Relaxed structures from a DFT study of interstitial Si in Ge4SeS3 (P-1)

They can include metastable forms and reference structures, such as a clean host or a free molecule. Learned potentials proposed many of the starting structures, and made any amorphous part.

A periodic cell (Ge32S24Se8Si, charge +2), relaxed in r2SCAN+rVV10 with forces of up to 0.12 eV/Å left:
65
Lattice="2.3529 -11.3034 -0.0003 -11.5463 -0.0593 -0.0006 -3.515 2.8268 -10.6645" pbc="T T T"
Ge -4.749 -4.499 -9.638
Ge -2.413 -1.628 -9.633
Ge -6.872 -7.431 -9.456
Ge -1.092 -7.487 -9.407
Ge -8.036 -1.776 -9.432
Ge -11.486 0.979 -9.384
Ge -5.726 1.017 -9.369
Ge -10.247 -4.653 -9.316
S -4.781 -2.086 -9.174
S -9.218 -7.912 -9.105
S -3.459 -7.857 -9.125
S -7.059 -4.998 -9.121
S -10.413 -2.251 -9.128
S -8.113 0.639 -9.086
S -13.915 0.685 -9.111
S -12.732 -5.048 -9.044
S -4.166 -4.945 -7.237
Si -2.112 -4.354 -7.212
Se -1.854 -2.069 -7.058
Se -6.35 -7.804 -6.961
S -9.809 -5.067 -6.969
S -10.96 0.562 -7.022
S -5.216 0.688 -7.01
Se -0.586 -7.735 -6.911
Se -7.603 -2.143 -6.927
Ge -3.854 -7.416 -6.78
Ge -10.782 -1.836 -6.759
Ge -9.605 -7.492 -6.736
Ge -7.44 -4.668 -6.715
Ge -5.089 -1.723 -6.738
Ge -8.574 0.958 -6.71
Ge -2.837 1.04 -6.72
Ge -1.546 -4.63 -4.896
Ge -9.854 -9.605 -4.02
Ge -4.215 -9.455 -3.998
Ge -7.637 -6.855 -3.969
Ge -5.614 -3.802 -3.973
Ge -8.766 -1.297 -3.968
Ge -3.064 -0.994 -4.001
Ge -10.855 -3.91 -3.905
Se -5.148 -6.316 -3.801
Se -12.104 -0.83 -3.783
Se -6.317 -0.657 -3.756
S -7.483 -9.268 -3.71
S -1.779 -9.122 -3.714
Ge -1.656 -6.809 -3.709
Se -10.754 -6.474 -3.669
S -8.275 -3.68 -3.632
S -3.057 -3.422 -3.6
S 1.212 -9.216 -1.61
S -4.63 -9.133 -1.632
S -7.925 -6.473 -1.556
S -5.671 -3.498 -1.554
S 0.011 -3.523 -1.589
S -9.206 -0.784 -1.621
S -3.454 -0.64 -1.625
S -2.296 -6.283 -1.54
Ge -7.005 -9.65 -1.348
Ge -1.172 -9.555 -1.303
Ge -4.759 -6.726 -1.316
Ge -8.039 -4.01 -1.259
Ge -11.574 -1.144 -1.284
Ge -5.834 -1.071 -1.251
Ge -10.288 -6.883 -1.191
Ge -2.372 -3.841 -1.21

A periodic cell (Ge32S24Se8Si, charge +4), relaxed in r2SCAN+rVV10:
65
Lattice="2.3529 -11.3034 -0.0003 -11.5463 -0.0593 -0.0006 -3.515 2.8268 -10.6645" pbc="T T T"
Ge -12.73 -7.363 -10.562
Ge -4.774 -4.37 -9.965
Ge -6.898 -7.408 -9.448
Ge -8.089 -1.743 -9.399
Ge -2.321 -1.721 -9.437
Ge -11.489 1.01 -9.369
S -12.707 -5.161 -9.276
Ge -10.177 -4.683 -9.283
Ge -5.625 0.925 -9.29
S -3.318 -7.751 -9.241
S -7.044 -4.968 -9.193
S -4.733 -2.052 -9.172
S -9.286 -7.869 -9.094
S -10.451 -2.263 -9.095
S -13.896 0.661 -9.102
S -8.05 0.681 -9.084
Si -2.23 -6.419 -7.969
S -10.924 0.587 -7.025
Se -6.52 -7.767 -6.885
S -3.682 -5.212 -6.929
S -9.751 -5.034 -6.935
Se -7.606 -2.104 -6.925
Se -1.844 -1.981 -6.868
S -5.161 0.614 -6.941
Ge -7.381 -4.608 -6.75
Ge -5.08 -1.805 -6.751
Se -0.769 -7.621 -6.677
Ge -9.619 -7.421 -6.741
Ge -10.828 -1.811 -6.733
Ge -8.571 0.994 -6.712
Ge -2.811 0.984 -6.742
Ge -4.288 -7.414 -5.74
Ge -1.791 -4.202 -5.628
Ge -9.741 -9.663 -4.188
Ge -7.749 -6.834 -3.964
Ge -1.772 -6.845 -4.035
Ge -5.468 -3.792 -3.961
Ge -8.809 -1.181 -4.029
Ge -3.084 -0.981 -3.954
Ge -4.084 -9.582 -3.885
Ge -10.96 -3.935 -3.934
Se -12.079 -0.843 -3.816
Se -6.301 -0.761 -3.753
S -7.426 -9.246 -3.725
S -1.704 -9.21 -3.675
Se -10.875 -6.461 -3.719
S -8.598 -3.589 -3.68
S -3.019 -3.445 -3.652
Se -5.247 -6.326 -3.63
S 1.147 -9.133 -1.731
S -8.059 -6.385 -1.592
S 0.063 -3.57 -1.559
S -5.762 -3.541 -1.588
S -9.184 -0.771 -1.644
S -3.443 -0.673 -1.571
S -4.526 -9.249 -1.526
S -2.275 -6.33 -1.482
Ge -6.913 -9.671 -1.402
Ge -11.543 -1.224 -1.378
Ge -1.259 -9.595 -1.333
Ge -10.409 -6.748 -1.252
Ge -8.156 -3.947 -1.283
Ge -2.306 -3.898 -1.176
Ge -5.834 -1.127 -1.214
Ge -4.617 -6.861 -0.973

A periodic cell (Ge32S24Se8Si), relaxed in r2SCAN+rVV10 with forces of up to 0.33 eV/Å left:
65
Lattice="2.3529 -11.3034 -0.0003 -11.5463 -0.0593 -0.0006 -3.515 2.8268 -10.6645" pbc="T T T"
Ge -1.106 -7.399 -9.542
Ge -4.853 -4.482 -9.496
Ge -6.846 -7.382 -9.427
Ge -8 -1.812 -9.364
Ge -2.272 -1.804 -9.435
Ge -5.597 0.932 -9.378
Ge -11.403 0.992 -9.343
Ge -10.506 -4.621 -9.239
S -4.704 -2.03 -9.237
S -3.391 -7.954 -9.148
S -9.177 -7.89 -9.073
S -7.247 -4.976 -9.142
S -10.421 -2.202 -9.075
S -13.796 0.556 -9.069
S -8.015 0.607 -9.088
S -1.518 -5.046 -8.943
Si -2.707 -5.451 -7.086
S -4.624 -4.496 -7.12
Se -0.539 -7.801 -7.018
Se -6.165 -7.741 -6.976
S -10.852 0.661 -6.991
S -5.135 0.654 -7.034
S -9.969 -5.012 -6.942
Se -7.508 -2.159 -6.877
Ge -3.524 -7.759 -6.763
Se -1.718 -2.02 -6.808
Ge -4.917 -1.863 -6.785
Ge -9.616 -7.427 -6.71
Ge -7.531 -4.696 -6.733
Ge -10.737 -1.724 -6.699
Ge -8.463 1.048 -6.729
Ge -2.788 0.978 -6.696
Ge -1.577 -4.128 -5.445
Ge -9.847 -9.569 -4.001
Ge -4.128 -9.48 -4.029
Ge -7.666 -6.826 -3.96
Ge -10.866 -3.855 -4.029
Ge -5.551 -3.8 -3.962
Ge -8.722 -1.294 -3.952
Ge -3.062 -0.973 -3.971
Ge -1.818 -6.737 -3.912
Se -10.863 -6.409 -3.764
Se -5.175 -6.33 -3.816
S -7.476 -9.239 -3.712
S -1.73 -9.125 -3.706
S -3.01 -3.42 -3.657
Se -12.091 -0.771 -3.709
Se -6.275 -0.693 -3.71
S -8.278 -3.665 -3.603
S -4.59 -9.119 -1.656
S 0.033 -3.526 -1.669
S 1.178 -9.128 -1.628
S -2.306 -6.289 -1.59
S -5.649 -3.514 -1.552
S -9.179 -0.774 -1.598
S -3.435 -0.627 -1.598
S -8.004 -6.452 -1.541
Ge -6.962 -9.626 -1.359
Ge -1.22 -9.517 -1.339
Ge -10.401 -6.774 -1.27
Ge -4.729 -6.698 -1.327
Ge -2.325 -3.87 -1.276
Ge -8.033 -4.006 -1.239
Ge -11.539 -1.175 -1.23
Ge -5.791 -1.083 -1.209

A periodic cell (Ge32S24Se8Si, charge +1, atomic moments summing to 0.6 μB), relaxed in r2SCAN+rVV10 with forces of up to 0.30 eV/Å left:
65
Lattice="2.3529 -11.3034 -0.0003 -11.5463 -0.0593 -0.0006 -3.515 2.8268 -10.6645" pbc="T T T"
Ge -4.757 -4.451 -9.683
Ge -2.425 -1.57 -9.64
Ge -6.865 -7.414 -9.458
Ge -1.07 -7.446 -9.393
Ge -8.028 -1.781 -9.434
Ge -11.495 1.019 -9.381
Ge -5.698 1.031 -9.37
Ge -10.255 -4.64 -9.311
S -4.785 -2.052 -9.162
S -9.213 -7.882 -9.082
S -3.427 -7.839 -9.109
S -7.06 -4.992 -9.119
S -10.412 -2.238 -9.121
S -8.093 0.64 -9.091
S -13.927 0.75 -9.101
S -12.725 -5.008 -9.019
S -4.133 -4.888 -7.263
Si -2.074 -4.299 -7.164
Se -1.877 -2.004 -7.102
Se -6.327 -7.777 -6.964
S -9.795 -5.049 -6.956
S -10.939 0.576 -7.026
S -5.21 0.69 -6.989
Se -0.59 -7.707 -6.89
Se -7.606 -2.125 -6.919
Ge -3.83 -7.35 -6.764
Ge -10.804 -1.825 -6.755
Ge -9.6 -7.463 -6.691
Ge -7.425 -4.65 -6.705
Ge -5.083 -1.722 -6.715
Ge -8.554 0.979 -6.719
Ge -2.831 1.064 -6.699
Ge -1.629 -4.665 -4.861
Ge -9.829 -9.579 -3.977
Ge -3.895 -9.547 -4.038
Ge -7.653 -6.849 -3.971
Ge -5.57 -3.836 -3.957
Ge -8.794 -1.27 -3.97
Ge -1.858 -6.933 -3.854
Ge -10.933 -3.955 -3.908
Ge -3.199 -0.844 -3.926
Se -5.171 -6.344 -3.795
Se -12.18 -0.796 -3.796
S -1.467 -9.541 -3.712
S -7.436 -9.252 -3.722
Se -10.852 -6.516 -3.69
S -8.38 -3.662 -3.653
Se -6.324 -0.758 -3.726
S -3.083 -3.396 -3.599
S -4.499 -9.166 -1.692
S 1.275 -9.222 -1.575
S -7.984 -6.453 -1.569
S -2.328 -6.272 -1.578
S -0.05 -3.499 -1.614
S -9.24 -0.776 -1.634
S -5.728 -3.544 -1.546
S -3.449 -0.744 -1.513
Ge -6.902 -9.636 -1.39
Ge -1.134 -9.626 -1.32
Ge -4.698 -6.766 -1.314
Ge -8.1 -4.017 -1.277
Ge -2.452 -3.852 -1.269
Ge -11.632 -1.124 -1.321
Ge -10.345 -6.876 -1.23
Ge -5.842 -1.128 -1.195

A periodic cell (Ge32S24Se8Si, charge +3, atomic moments summing to 0.6 μB), relaxed in r2SCAN+rVV10 with forces of up to 0.22 eV/Å left:
65
Lattice="2.3529 -11.3034 -0.0003 -11.5463 -0.0593 -0.0006 -3.515 2.8268 -10.6645" pbc="T T T"
Ge -4.728 -4.51 -9.623
Ge -2.375 -1.606 -9.617
Ge -6.87 -7.415 -9.466
Ge -1.069 -7.493 -9.399
Ge -8.04 -1.739 -9.45
Ge -11.482 0.999 -9.377
Ge -5.748 1.046 -9.385
Ge -10.195 -4.646 -9.309
S -4.752 -2.086 -9.197
S -9.222 -7.89 -9.111
S -3.451 -7.839 -9.14
S -7.044 -4.986 -9.112
S -10.398 -2.238 -9.135
S -13.91 0.7 -9.11
S -8.13 0.669 -9.105
S -12.686 -5.053 -9.048
S -4.106 -4.931 -7.204
Si -2.06 -4.33 -7.233
Se -1.839 -2.057 -7.059
Se -6.341 -7.764 -6.969
S -9.79 -5.063 -6.963
Se -7.601 -2.105 -6.955
S -10.956 0.56 -7.02
S -5.233 0.713 -7.032
Se -0.587 -7.722 -6.902
Ge -3.834 -7.429 -6.785
Ge -10.745 -1.835 -6.766
Ge -5.104 -1.681 -6.751
Ge -9.589 -7.489 -6.747
Ge -7.425 -4.635 -6.711
Ge -8.575 0.993 -6.727
Ge -2.85 1.052 -6.718
Ge -1.58 -4.683 -4.922
Ge -9.823 -9.643 -4.033
Ge -4.198 -9.464 -4.005
Ge -7.604 -6.851 -4.007
Ge -5.479 -3.864 -4.003
Ge -8.87 -1.133 -3.986
Ge -3.074 -1.011 -4.015
Se -5.105 -6.358 -3.797
Ge -10.932 -4.06 -3.763
Se -12.101 -0.878 -3.783
Se -6.366 -0.683 -3.799
S -7.458 -9.251 -3.718
S -1.749 -9.143 -3.712
Ge -1.661 -6.841 -3.69
S -8.603 -3.578 -3.671
Se -10.748 -6.559 -3.624
S -3.039 -3.451 -3.596
S 1.247 -9.269 -1.619
S -4.618 -9.146 -1.634
S -7.928 -6.434 -1.587
S -5.779 -3.494 -1.63
S -9.234 -0.728 -1.621
S -3.487 -0.682 -1.647
S -2.275 -6.34 -1.513
S 0.025 -3.521 -1.536
Ge -7.002 -9.603 -1.337
Ge -1.148 -9.607 -1.282
Ge -4.743 -6.751 -1.297
Ge -8.115 -4.004 -1.263
Ge -11.601 -1.098 -1.277
Ge -5.89 -1.062 -1.302
Ge -10.254 -6.945 -1.136
Ge -2.342 -3.923 -1.062

A periodic cell (Ge32S24Se8Si, charge -2), relaxed in r2SCAN+rVV10 with forces of up to 0.35 eV/Å left:
65
Lattice="2.3529 -11.3034 -0.0003 -11.5463 -0.0593 -0.0006 -3.515 2.8268 -10.6645" pbc="T T T"
Ge -10.255 -4.649 -9.674
Ge -6.774 -7.476 -9.516
Ge -4.407 -4.655 -9.474
Ge -12.539 -7.461 -9.415
Ge -8.027 -1.809 -9.437
Ge -2.255 -1.751 -9.433
Ge -11.403 0.941 -9.399
Ge -5.677 1.004 -9.353
S -9.139 -7.947 -9.21
S -6.773 -5.064 -9.214
S -3.382 -7.868 -9.124
S -12.59 -5.059 -9.066
S -10.379 -2.269 -9.132
S -4.625 -2.222 -9.112
S -13.833 0.612 -9.088
S -8.088 0.615 -9.085
Si -9.37 -5.313 -7.508
S -4.046 -5.015 -7.165
S -11.024 0.788 -7.074
Se -6.314 -7.804 -7.016
Se -7.512 -2.189 -6.963
S -5.128 0.591 -7.018
Se -0.502 -7.808 -6.945
Se -1.767 -2.112 -6.914
Ge -9.494 -7.613 -6.82
Ge -3.813 -7.346 -6.784
Ge -7.158 -4.715 -6.834
Ge -1.535 -4.666 -6.685
Ge -10.737 -1.81 -6.744
Ge -5.01 -1.825 -6.749
Ge -8.672 0.972 -6.722
Ge -2.743 0.981 -6.725
S -10.63 -4.228 -6.226
Ge -7.704 -6.771 -4.123
Ge -9.907 -9.571 -4.047
Ge -4.15 -9.534 -3.994
Ge -1.945 -6.739 -3.961
Ge -5.293 -3.877 -4.005
Ge -8.872 -1.161 -3.951
Ge -3.032 -1.169 -4.007
S -7.537 -9.179 -3.766
Se -5.193 -6.399 -3.817
S -1.781 -9.163 -3.681
Se -10.982 -6.43 -3.723
Ge -11.117 -3.877 -3.747
Se -12.085 -0.811 -3.739
Se -6.354 -0.752 -3.74
S -8.703 -3.547 -3.576
S -2.895 -3.548 -3.634
S -8.089 -6.375 -1.73
S -4.666 -9.164 -1.641
S 1.175 -9.169 -1.645
S -2.29 -6.351 -1.586
S -5.761 -3.556 -1.607
S -9.266 -0.698 -1.589
S -3.452 -0.701 -1.621
Ge -7.065 -9.541 -1.361
Ge -1.206 -9.583 -1.332
Ge -10.45 -6.81 -1.27
Ge -4.73 -6.759 -1.27
Ge -8.149 -3.987 -1.265
S -0.015 -3.496 -1.293
Ge -2.408 -3.942 -1.22
Ge -11.625 -1.127 -1.195
Ge -5.818 -1.144 -1.249

A periodic cell (Ge32S24Se8Si, charge -1, atomic moments summing to 0.6 μB), relaxed in r2SCAN+rVV10:
65
Lattice="2.3529 -11.3034 -0.0003 -11.5463 -0.0593 -0.0006 -3.515 2.8268 -10.6645" pbc="T T T"
Ge -10.301 -4.619 -9.699
Ge -6.768 -7.497 -9.519
Ge -2.248 -1.739 -9.453
Ge -12.551 -7.481 -9.426
Ge -4.401 -4.64 -9.45
Ge -8.003 -1.798 -9.45
Ge -11.419 0.937 -9.392
Ge -5.686 1.026 -9.343
S -9.135 -7.951 -9.204
S -6.779 -5.066 -9.241
S -10.371 -2.248 -9.162
S -3.388 -7.849 -9.097
S -12.628 -5.061 -9.105
S -4.606 -2.208 -9.106
S -13.841 0.611 -9.081
S -8.09 0.616 -9.068
Si -9.397 -5.344 -7.519
S -4.112 -4.988 -7.101
S -11.031 0.773 -7.055
Se -6.319 -7.804 -7.001
Se -7.474 -2.202 -6.964
S -5.135 0.615 -7.008
Se -0.471 -7.8 -6.947
Ge -7.151 -4.7 -6.889
Se -1.727 -2.124 -6.924
Ge -9.471 -7.655 -6.817
Ge -10.719 -1.811 -6.768
Ge -3.83 -7.343 -6.748
Ge -1.569 -4.664 -6.745
Ge -4.975 -1.787 -6.744
Ge -8.671 0.978 -6.7
Ge -2.747 0.986 -6.714
S -10.669 -4.265 -6.269
Ge -7.707 -6.778 -4.085
Ge -9.91 -9.581 -4.02
Ge -4.131 -9.548 -3.999
Ge -1.94 -6.746 -3.967
Ge -5.285 -3.883 -3.99
Ge -8.871 -1.153 -3.955
Ge -3.035 -1.158 -3.996
Se -5.182 -6.41 -3.786
S -7.538 -9.181 -3.741
S -1.769 -9.161 -3.681
Se -10.974 -6.435 -3.725
Ge -11.125 -3.884 -3.738
Se -12.085 -0.816 -3.737
Se -6.35 -0.765 -3.744
S -8.716 -3.544 -3.603
S -2.902 -3.54 -3.638
S -8.098 -6.364 -1.702
S -4.643 -9.18 -1.641
S 1.177 -9.174 -1.63
S -2.304 -6.346 -1.587
S -5.759 -3.554 -1.618
S -9.256 -0.699 -1.587
S -3.448 -0.696 -1.613
Ge -7.038 -9.561 -1.362
Ge -1.205 -9.583 -1.33
Ge -10.463 -6.811 -1.273
Ge -4.706 -6.777 -1.272
Ge -8.157 -3.967 -1.285
S -0.015 -3.503 -1.31
Ge -5.814 -1.14 -1.255
Ge -2.416 -3.931 -1.229
Ge -11.622 -1.127 -1.203

A periodic cell (Ge32S24Se8Si, charge +4), relaxed in r2SCAN+rVV10 with forces of up to 0.12 eV/Å left:
65
Lattice="2.3529 -11.3034 -0.0003 -11.5463 -0.0593 -0.0006 -3.515 2.8268 -10.6645" pbc="T T T"
Ge -11.58 1.14 -10.634
Ge -1.29 -7.274 -9.861
Ge -6.697 -7.466 -9.354
Ge -2.187 -1.877 -9.358
Ge -8.07 -1.742 -9.442
S -9.2 -8.032 -9.287
Ge -10.346 -4.616 -9.323
Ge -4.586 -4.56 -9.34
S -13.693 0.618 -9.275
Ge -5.746 1.076 -9.282
S -3.555 -7.796 -9.118
S -12.774 -4.989 -9.135
S -6.966 -5.043 -9.071
S -10.452 -2.154 -9.123
S -4.598 -2.125 -9.085
S -8.178 0.668 -9.057
Si -12.551 1.891 -7.981
Se -0.285 -8.01 -7.011
S -4.078 -4.944 -6.992
Se -7.502 -2.165 -6.957
Se -6.356 -7.797 -6.869
S -9.873 -4.825 -6.883
Se -1.76 -2.131 -6.869
S -5.352 0.697 -6.854
Ge -10.835 -1.791 -6.77
Ge -3.855 -7.332 -6.727
Ge -7.427 -4.668 -6.702
Ge -1.698 -4.672 -6.729
Ge -5.018 -1.733 -6.709
S -11.202 0.802 -6.745
Ge -8.642 1.02 -6.712
Ge -9.752 -6.982 -5.818
Ge -3.291 1.09 -5.686
Ge -8.674 -1.293 -4.245
Ge -4.294 -9.57 -3.964
Ge -2.023 -6.65 -3.96
Ge -5.237 -3.907 -4.047
Ge -11.038 -3.833 -3.963
Ge -9.824 -9.6 -3.942
Ge -7.583 -6.817 -3.88
Ge -3.007 -1.184 -3.91
S -8.615 -3.648 -3.752
Se -6.249 -0.787 -3.778
S -7.481 -9.221 -3.654
S -1.875 -9.11 -3.688
Se -11.003 -6.378 -3.656
Se -5.088 -6.436 -3.749
S -2.86 -3.559 -3.681
Se -12.068 -0.787 -3.747
S -9.287 -0.688 -1.755
S -5.7 -3.592 -1.656
S -4.61 -9.208 -1.591
S -2.259 -6.348 -1.582
S 0.046 -3.524 -1.586
S -3.384 -0.712 -1.55
S 1.194 -9.182 -1.482
S -7.959 -6.449 -1.506
Ge -8.08 -4.024 -1.44
Ge -6.981 -9.539 -1.316
Ge -2.362 -3.927 -1.278
Ge -11.657 -1.203 -1.279
Ge -5.735 -1.196 -1.341
Ge -1.206 -9.619 -1.199
Ge -4.639 -6.771 -1.214
Ge -10.298 -6.822 -1.027

A periodic cell (Ge32S24Se8Si, charge +3, atomic moments summing to 0.5 μB), relaxed in r2SCAN+rVV10:
65
Lattice="2.3529 -11.3034 -0.0003 -11.5463 -0.0593 -0.0006 -3.515 2.8268 -10.6645" pbc="T T T"
Ge -12.712 -7.342 -10.529
Ge -4.773 -4.383 -9.963
Ge -6.902 -7.414 -9.452
Ge -8.078 -1.743 -9.393
Ge -2.316 -1.713 -9.427
Ge -11.493 1.02 -9.387
S -12.758 -5.175 -9.251
Ge -10.174 -4.703 -9.275
Ge -5.64 0.962 -9.304
S -3.369 -7.751 -9.245
S -7.043 -4.964 -9.189
S -4.72 -2.058 -9.17
S -9.287 -7.869 -9.111
S -10.435 -2.273 -9.089
S -13.897 0.67 -9.101
S -8.056 0.685 -9.085
Si -2.306 -6.431 -7.944
S -10.927 0.594 -7.042
S -5.174 0.637 -6.956
Se -6.528 -7.744 -6.903
S -3.726 -5.193 -6.897
S -9.713 -5.077 -6.93
Se -7.59 -2.112 -6.925
Se -1.828 -1.978 -6.86
Ge -7.354 -4.633 -6.752
Se -0.778 -7.596 -6.683
Ge -9.524 -7.472 -6.722
Ge -10.817 -1.8 -6.733
Ge -5.076 -1.781 -6.747
Ge -8.577 1.027 -6.71
Ge -2.818 1.021 -6.735
Ge -4.208 -7.459 -5.712
Ge -1.797 -4.214 -5.637
Ge -9.772 -9.637 -4.18
Ge -1.79 -6.858 -4.116
Ge -7.763 -6.803 -3.99
Ge -5.439 -3.823 -3.966
Ge -8.811 -1.182 -4.037
Ge -3.081 -0.985 -3.961
Ge -4.078 -9.57 -3.877
Ge -10.956 -3.965 -3.936
Se -12.084 -0.831 -3.811
Se -6.304 -0.753 -3.759
S -7.449 -9.225 -3.748
S -1.702 -9.213 -3.667
Se -10.857 -6.485 -3.722
S -8.602 -3.587 -3.674
Se -5.23 -6.354 -3.626
S -3.002 -3.454 -3.646
S 1.171 -9.132 -1.712
S -9.188 -0.752 -1.655
S -8.065 -6.384 -1.589
S 0.076 -3.578 -1.559
S -5.754 -3.545 -1.596
S -3.448 -0.67 -1.573
S -4.553 -9.25 -1.525
S -2.287 -6.351 -1.477
Ge -6.936 -9.648 -1.428
Ge -11.545 -1.225 -1.37
Ge -1.245 -9.584 -1.321
Ge -8.151 -3.956 -1.278
Ge -10.42 -6.742 -1.246
Ge -5.835 -1.128 -1.217
Ge -2.292 -3.933 -1.147
Ge -4.649 -6.846 -0.994

A periodic cell (Ge32S24Se8Si, charge +3, atomic moments summing to 0.6 μB), relaxed in r2SCAN+rVV10 with forces of up to 0.14 eV/Å left:
65
Lattice="2.3529 -11.3034 -0.0003 -11.5463 -0.0593 -0.0006 -3.515 2.8268 -10.6645" pbc="T T T"
Ge -6.896 -7.437 -9.402
Ge -1.149 -7.385 -9.425
Ge -8.037 -1.74 -9.402
Ge -4.498 -4.85 -9.262
Ge -10.288 -4.636 -9.331
S -4.495 -2.313 -9.313
Ge -13.565 -1.759 -9.346
Ge -11.482 1.04 -9.331
Ge -5.774 1.04 -9.311
S -12.725 -5.013 -9.153
S -9.263 -7.855 -9.084
S -3.504 -7.822 -9.073
S -6.903 -5.023 -9.079
S -10.41 -2.222 -9.056
S -13.877 0.613 -9.079
S -8.163 0.671 -9.072
S -9.756 -5.042 -6.986
S -4.002 -4.986 -6.952
S -10.987 0.619 -6.969
Se -6.375 -7.805 -6.909
Se -0.594 -7.772 -6.948
Se -7.582 -2.151 -6.919
Se -1.795 -2.121 -6.91
S -5.244 0.746 -6.937
Ge -1.603 -4.643 -6.762
Ge -9.615 -7.457 -6.726
Ge -3.87 -7.425 -6.678
Ge -7.362 -4.673 -6.701
Ge -10.818 -1.774 -6.674
Ge -8.609 0.976 -6.678
Ge -2.845 1.01 -6.691
Ge -5.325 -1.483 -6.017
Ge -1.78 -6.779 -4.17
Ge -7.591 -6.81 -4.077
Ge -10.999 -4.031 -4.113
Ge -9.851 -9.638 -4.046
Ge -4.199 -9.392 -3.975
Ge -5.397 -3.835 -4.006
Ge -8.975 -1.131 -3.962
Ge -3.083 -0.963 -3.939
Se -5.086 -6.341 -3.761
S -3.027 -3.382 -3.806
S -7.504 -9.219 -3.691
S -1.8 -9.11 -3.665
Se -10.803 -6.532 -3.745
S -8.708 -3.532 -3.657
Se -6.43 -0.649 -3.73
Se -12.11 -0.849 -3.624
S -2.428 -6.106 -1.717
S 1.156 -9.229 -1.598
S -4.668 -9.123 -1.586
S -7.818 -6.372 -1.633
S -0.166 -3.608 -1.645
S -5.765 -3.495 -1.598
S -9.24 -0.693 -1.561
S -3.492 -0.618 -1.555
Ge -2.783 -3.616 -1.487
Ge -7.043 -9.566 -1.309
Ge -1.275 -9.49 -1.306
Ge -10.159 -6.971 -1.347
Ge -8.156 -3.95 -1.3
Ge -4.954 -6.75 -1.212
Ge -5.823 -1.099 -1.158
Ge -11.556 -1.038 -1.068
Si -0.589 -5.536 -0.71

A periodic cell (Ge32S24Se8Si, charge +2), relaxed in r2SCAN+rVV10:
65
Lattice="2.3529 -11.3034 -0.0003 -11.5463 -0.0593 -0.0006 -3.515 2.8268 -10.6645" pbc="T T T"
Ge -12.663 -7.344 -9.71
Ge -7.06 -7.297 -9.634
Ge -4.739 -4.428 -9.599
Ge -5.77 1.015 -9.554
Ge -10.334 -4.601 -9.391
Ge -8.082 -1.782 -9.444
Ge -2.302 -1.791 -9.438
Ge -11.433 1.034 -9.397
S -3.508 -7.787 -9.284
S -13.816 0.568 -9.163
S -9.339 -7.847 -9.061
S -12.735 -4.988 -9.131
S -7.072 -4.899 -9.116
S -10.457 -2.192 -9.096
S -4.728 -2.049 -9.084
S -8.114 0.656 -9.138
Si -4.2 -7.142 -7.335
Se -0.619 -7.806 -7.146
Se -6.403 -7.739 -7.079
S -4.091 -5.005 -7.148
S -5.142 0.747 -7.135
S -9.844 -4.996 -7.007
S -10.915 0.642 -7.032
Se -7.614 -2.078 -6.93
Se -1.815 -2.143 -6.934
Ge -2.691 0.958 -6.851
Ge -1.648 -4.674 -6.764
Ge -8.535 0.983 -6.766
Ge -9.645 -7.366 -6.688
Ge -7.462 -4.618 -6.699
Ge -10.826 -1.783 -6.718
Ge -5.118 -1.707 -6.667
Ge -2.783 -8.331 -5.797
Ge -7.733 -6.736 -3.958
Ge -11.13 -3.871 -3.989
Ge -5.34 -3.852 -3.971
Ge -8.904 -1.088 -3.978
Ge -9.96 -9.528 -3.947
Ge -3.104 -1.077 -3.947
Se -5.215 -6.373 -3.771
Se -12.141 -0.747 -3.772
Se -6.365 -0.715 -3.752
Ge -4.091 -9.532 -3.747
S -7.58 -9.139 -3.69
Ge -1.884 -6.844 -3.741
Se -10.977 -6.425 -3.75
S -8.755 -3.494 -3.678
S -2.961 -3.498 -3.67
S -1.726 -9.208 -3.279
S -8.113 -6.314 -1.596
S -5.825 -3.521 -1.611
S -0.051 -3.482 -1.614
S -9.274 -0.659 -1.61
S -4.694 -9.104 -1.474
S 1.169 -9.138 -1.53
S -2.388 -6.233 -1.478
S -3.472 -0.718 -1.544
Ge -7.098 -9.552 -1.335
Ge -4.81 -6.646 -1.251
Ge -8.228 -3.889 -1.318
Ge -2.444 -3.796 -1.321
Ge -11.637 -1.128 -1.301
Ge -10.471 -6.767 -1.24
Ge -5.857 -1.125 -1.246
Ge -1.199 -9.628 -1.023

A periodic cell (Ge32S24Se8Si, charge +1, atomic moments summing to 0.6 μB), relaxed in r2SCAN+rVV10 with forces of up to 0.13 eV/Å left:
65
Lattice="2.3529 -11.3034 -0.0003 -11.5463 -0.0593 -0.0006 -3.515 2.8268 -10.6645" pbc="T T T"
Ge -2.314 -1.711 -9.601
Ge -6.844 -7.43 -9.407
Ge -1.122 -7.329 -9.445
Ge -4.491 -4.667 -9.358
Ge -10.274 -4.626 -9.357
Ge -8.013 -1.773 -9.419
Ge -11.453 1.052 -9.399
Ge -5.744 1.074 -9.397
S -4.644 -2.21 -9.153
S -13.896 0.656 -9.226
S -9.233 -7.849 -9.083
S -3.485 -7.817 -9.102
S -12.684 -4.988 -9.053
S -6.88 -5.02 -9.053
S -10.383 -2.208 -9.069
S -8.112 0.654 -9.07
S -5.174 0.678 -7.055
S -9.734 -5.009 -6.995
S -3.983 -5 -6.987
Se -1.7 -2.117 -6.971
S -10.965 0.633 -7.026
Se -6.38 -7.774 -6.9
Se -0.622 -7.651 -6.919
Se -7.502 -2.127 -6.916
Ge -2.847 1.159 -6.919
Ge -5.017 -1.746 -6.814
Ge -9.604 -7.403 -6.704
Ge -3.866 -7.413 -6.703
Ge -7.35 -4.665 -6.676
Ge -1.618 -4.691 -6.666
Ge -10.71 -1.758 -6.71
Ge -8.596 1.007 -6.691
Ge -2.562 -0.706 -5.025
Ge -9.8 -9.475 -3.975
Ge -4.139 -9.47 -3.957
Ge -8.896 -1.12 -3.969
Ge -1.892 -6.829 -3.906
Ge -7.603 -6.715 -3.926
Ge -11.119 -3.852 -3.914
Ge -5.76 -3.727 -3.942
Se -10.938 -6.395 -3.751
Se -12.002 -0.692 -3.769
S -1.709 -9.288 -3.726
Se -5.121 -6.237 -3.695
Se -6.405 -0.676 -3.703
S -7.457 -9.118 -3.636
S -2.376 -3.861 -3.602
S -8.689 -3.5 -3.612
Si -3.775 -2.237 -3.579
S -3.548 -1.003 -1.714
S 1.174 -9.15 -1.612
S -4.595 -9.15 -1.592
S -8.083 -6.332 -1.562
S -9.273 -0.675 -1.583
S -2.191 -6.56 -1.515
S -5.921 -3.493 -1.548
S 0.138 -3.538 -1.476
Ge -1.206 -9.692 -1.429
Ge -6.987 -9.552 -1.284
Ge -10.447 -6.789 -1.275
Ge -8.277 -3.915 -1.261
Ge -4.618 -6.748 -1.22
Ge -2.237 -4.12 -1.216
Ge -5.929 -1.102 -1.19
Ge -11.612 -1.178 -1.147
